Simulation summary

According to r2SCAN+rVV10, tetragonal KNi2Ge2 in I4/mmm has a calculated bandgap of 0.00 eV.

According to r2SCAN+rVV10, orthorhombic AcTaO4 in Cmc2_1 has an average volume per atom of 14.1 Å3/atom.

At the VASP (PBE, rigid bands) level, F|Si3|H at +1.5% strain with 15×10¹² holes per cm² shows a Stark contribution to the band-gap shift of 30 meV.

According to our DFT code (LDA), Ge(111) terminated with 2/3 P and 1/3 Cl under +2.5% strain (remark: counted from the hydrogen-terminated face) has an induced surface stress Δσ_s of 2.23 N/m.

At the a learned potential, on slabs that it relaxed and DFT didn't level, SrBeF4 in I41/amd shows an average surface energy of the equilibrium crystal shape from slabs relaxed with a machine-learned potential rather than DFT of 0.56 J/m2, a percentage area of the dominant form in the equilibrium habit, from slabs optimised with a machine-learned interatomic potential and not DFT of 56 %, a flatness of the equilibrium crystal shape from slabs relaxed with a machine-learning potential rather than DFT of 1, an elongation of the Wulff construction from slabs optimized with a machine learning interatomic potential but not with DFT of 1.66 and an ECS sphericity from MLFF-relaxed slabs without DFT relaxation of 0.87.

At the DFT (r2SCAN) level, monoclinic La2LuScO6 in C2/m shows a G-modulus of 74 GPa and a Young's modulus E of 191 GPa.

According to learned potential, on a structure that it relaxed and DFT didn't, an orthorhombic RhSn(011) slab in Pnma has an E_ads(O) from an ML potential on its own relaxed geometry without DFT relaxation of 1.56 eV.

At the VASP (PBEsol with hybrid band edges) level, SnS, doped with 10^18.68 cm⁻³ Na, grown at 340 °C with anion share 1 shows a log₁₀(p/cm⁻³) of 18.78 and a supersaturation in energy terms of -0.294 eV.

According to PET-MAD corrected by r2SCAN, by classical dynamics, orthorhombic TlCdHfF7 in Cmcm (remark: an upper limit) has a log D_tr (or upper bound) for F in the ideal lattice from DFT-corrected MLIP MD at T = 800 K of -6.40 cm²/s and a base-10 logarithm of the partial ionic conductivity of fluorine at 800 K with no defects introduced (value or upper bound) of -1.90 log₁₀ of S/cm.

At the VASP (PBEsol with hybrid band edges) level, diamond (C), doped with 10^20 cm⁻³ B, grown at 1700 °C shows a log₁₀(p/cm⁻³) of 18.22, a common logarithm of the solubility per cubic centimeter of 19.76 and a supersaturation in energy terms of 0.165 eV.

According to DFT (r2SCAN), hexagonal BaPdAg in P6_3/mmc has an average volume per atom of 27.8 Å3/atom.

According to PET-MAD, a monoclinic Y2CoGe2(20-1) slab in C2/m has a MLIP transition-state energy for NH3 dissociation on MLIP-relaxed structures of -0.41 eV, a MLIP molecular adsorption energy of NH3 (MLIP-relaxed structures) of -1.12 eV and a dissociative adsorption energy of NH3 with fragments on neighboring sites, relaxed and evaluated with a machine-learned potential of -1.14 eV.

According to DFT (r2SCAN), tetragonal LaPtGeSi2 in P4/nmm has an average volume per atom of 18.9 Å3/atom.

At the hybrid DFT (HSE06) level, trigonal Cd2I3 in P-3m1 shows a calculated minimum direct energy gap of 2.92 eV.

According to r2SCAN, against HSE06's band edges, interstitial H in Ba2Si5N8 in Pmn21 has a depth of the donor charge transition level from the CBM of 1.50 eV, an acceptor ionization energy of 2.62 eV and a deepest defect transition level, from the nearer of the VBM and CBM of 1.50 eV.

According to HSE06+D3, orthorhombic indium oxyiodide in Pmmn has a magnetic moment per atom of 0.00 μB per atom.